Formula & Space group & Theory & Nearest-neighbour bond length d(U–Br) [Å] & Nearest-neighbour bond length d(Tl–Br) [Å] \\
\hline
UTl$_2$Br$_8$ & C2/m & r²SCAN+rVV10 & 2.67 & 2.98 \\